Mo₃NbTaW [Cmm2, No. 35] by PBEsol => V/N 16.0 Å^3/atom
ScHfB₄ [P6/mmm, No. 191] by AM05 => V/N 9.8 Å^3/atom
Ga₂NP [P4̄m2, No. 115] by r2SCAN => mass per unit volume 4.992 g/cm^3, average nearest-neighbor distance 2.125 angstrom, lattice constant a 3.551 angstrom, c 9.729 angstrom, avg. NN distance at the Ga site (4 neighbors) 2.161 angstrom
WMoIrCo [Pmmm] by r2SCAN => lowest ω_opt(Γ) (< 0 if imaginary) 123.9 cm-1
VGaBa₂O₆ [Fm3̄m, No. 225] by PBEsol => directionally averaged long-wavelength refractive index 2.548, ne − no 0.000
HgZn₆Se₃Te₄ [R3m, No. 160] by r2SCAN+SOC (remark: doubtful: it includes the strain energy of another functional's geometry) => formation energy -0.58 eV per atom
Si₂Ge₃C [Imm2, No. 44], biaxial ε∥ = +0.5%, (001) plane by GFN1-xTB (tight binding) => lowest ω_opt(Γ) (< 0 if imaginary) 74.91 cm-1
Ta₄Hf₄Se₃S [I4mm, No. 107] by r2SCAN+D3(BJ) => lowest ω_opt(Γ) (< 0 if imaginary) 56.89 cm-1